First-principles data

We ran r2SCAN on the TiV(001) surface in P4/nmm (19.3 Å thin film) and found that its vacuum work function is 3.40 eV.

We ran PET-OMat-S (machine-learned potential) on a neutral Fe monovacancy (next to 8 Fe) in TiFe₇ in Im3̄m (supercell size: 32 atoms, chemical potential limit: Ti-rich) and found that its defect formation energy is 2.50 eV.

When the Ca₃Ag₂(100) surface in P4/mbm (16.0 Å thin film) is calculated with PET-OMAD-S (machine-learned potential), the specific surface energy is 0.65 J/m^2.

When Au6AgIn3 in P21/m is calculated with r2SCAN, the compression modulus is 81 GPa.

We ran HSE06 on neutral antisite Pd on the Co sublattice in La₂CoPdC in P4/mmm (30-atom cell, chemical potentials of the pure elements) (remark: doubtful: it includes the strain energy of another functional's geometry) and found that its defect formation energy is -1.14 eV.

We ran HSE06 on the Lu₂S₂Te(010) surface in Immm (13.1 Å thin film) and found that its CBM depth below vacuum is 3.21 eV.

We ran r2SCAN-L on NbRhAs₂ in Pnma and found that its density of states within about 0.4 eV of the Fermi energy is 0.501 states/eV per atom.

When Ba6PN2 in C2/m is calculated with HSE06, the calculated energy gap is 0.00 eV.

We ran SOGGA on the VNi₃(001) surface in Pmmn (8.7 Å thin film) and found that its vacuum work function is 4.95 eV.

We ran HSE06 on Cs substituting for Rb in Rb2NiF5 in P4/mmm (1 in 8) and found that its calculated largest energy gap near the Fermi level is 2.879 eV, its calculated electronic gap between occupied and empty levels is 2.879 eV, its net magnetic moment of the simulation cell (spin only) is 4 μ_B and its largest local spin magnetic moment μ_spin is 0.914 μ_B.

We ran TASK on a 2D slab of ZrPt₂S₂Se₄ in Cm (layer number N = 1) (remark: doubtful) and found that its CBM depth below vacuum is 4.59 eV.

We ran r2SCAN on a neutral Hg monovacancy (next to 1 As and 1 Cl) in Hg₂AsCl₂ in C2/m (40-atom supercell) and found that its average outward breathing displacement of the defect's nearest neighbours is 0.049 angstrom and its largest displacement of a host atom is 0.693 angstrom.